{"formula": "inward diffusion of H at the Ru(10-11) surface", "case": "1.5 H atoms/nm², from its most stable site on the surface to that up to 2.15 Å deep", "xc": "BEEF-vdW on rescaled rev-vdW-DF2 geometries", "remark": "the same calculation in rev-vdW-DF2 missed its lab check", "overall barrier (without zero-point energy) [eV]": 1.50}
{"formula": "hydroxylated β-Ga2O3(010) with 5.8 terminal and 5.8 bridging OH/nm²", "case": "reaction O-H* + SnCl4 → O-SnCl3* + HCl (first ligand exchange), cell cross-section 1.37 nm² parallel to the surface", "xc": "rev-vdW-DF2//r2SCAN+rVV10", "remark": "r2SCAN+rVV10 missed its lab check on barriers; the path ends above the lowest product, and the step's own rise may be far lower", "overall barrier (largest rise from any state to a later one, desorption included) [eV]": 1.24}
{"formula": "β-Si3N4(0001) with 6.0 NH2 and 6.0 NH per nm²", "case": "reaction N-H* + Ni(acac)2 → N-Ni(acac)* + Hacac (first ligand exchange), 1.50 nm² cell", "xc": "HSE06-D3(BJ)//r2SCAN+rVV10", "remark": "r2SCAN+rVV10 missed its lab check on barriers; a spin crossing wasn't calculated; the path ends above the lowest product, and the step's own rise may be far lower", "overall barrier (largest rise from any state to a later one, desorption included) [eV]": 2.25}
{"formula": "fluorinated ZnO(10-10) in the wurtzite structure, 11.9×10¹⁴ F/cm²", "case": "ligand transfer F* + Al(C2H5)3 → C2H5* + AlF(C2H5)2, which hands C2H5 to a top Zn atom (originally bonded to 4 F and 1 O), simulation cell with a 1.34 nm² cross-section parallel to the surface", "xc": "RPBE//r2SCAN+rVV10", "remark": "r2SCAN+rVV10 missed its lab check on barriers; a higher saddle may lie on the way; a lower path may exist; a more strongly bound state lies off this path; its electronic state is in doubt; the surface is metastable, as it has a lower form", "overall barrier (largest rise from any state to a later one, desorption included) [eV]": 0.38}
{"formula": "fluorinated α-Al2O3(0001) with 15.3 F/nm²", "case": "ligand transfer F* + TiCl4 → Cl* + TiFCl3, which hands Cl to a top Al atom (originally bonded to 3 O and 3 F; already with 1 Cl in place of as many F), simulation cell with a 1.37 nm² cross-section parallel to the surface", "xc": "rev-vdW-DF2//r2SCAN+rVV10", "remark": "r2SCAN+rVV10 missed its lab check on barriers; a higher saddle may lie on the way; a surface atom is also pulled from its site; the product has a lower form", "overall barrier (largest rise from any state to a later one, desorption included) [eV]": 2.22}
{"formula": "α-AlF3(01-12) at its fivefold site", "case": "ligand transfer F* + Ga(NMe2)3 → NMe2* + GaF(NMe2)2, which hands NMe2 to a top Al atom (originally bonded to 5 F), 1.92 nm² cell", "xc": "HSE06-D3(BJ)//r2SCAN+rVV10", "remark": "r2SCAN+rVV10 missed its lab check on barriers; a higher saddle may lie on the way; a lower path may exist; other bonds change too; the saddle may be that of another motion", "overall barrier (largest rise from any state to a later one, desorption included) [eV]": 3.86}
{"formula": "outward H diffusion at Mo(111)", "case": "1.9 H atoms/nm², from the most stable subsurface site within 2.15 Å of the surface to the most stable surface site", "xc": "rev-vdW-DF2", "remark": "this method missed its lab check; run without spin, though it may be magnetic", "overall barrier (without zero-point energy) [eV]": 0.38, "zero-point correction to the barrier [eV]": -0.03, "rate prefactor (300 °C) [s⁻¹]": 1.1e+13}
{"formula": "out-diffusion of nitrogen at the stepped (211) surface of rhodium", "case": "adsorbate density 9.9 N nm⁻² (7/cell), subsurface-to-surface path of the weakest-bound atom between its lowest-energy sites, initial depth up to 2.15 Å, remaining adsorbates on the surface", "xc": "rev-vdW-DF2", "remark": "not checked against measurements; a whole plane shifted sideways, so it may depend on the slab's size", "overall barrier (without zero-point energy) [eV]": 0.75, "zero-point correction to the barrier [eV]": -0.03, "rate prefactor (300 °C) [s⁻¹]": 8.9e+12}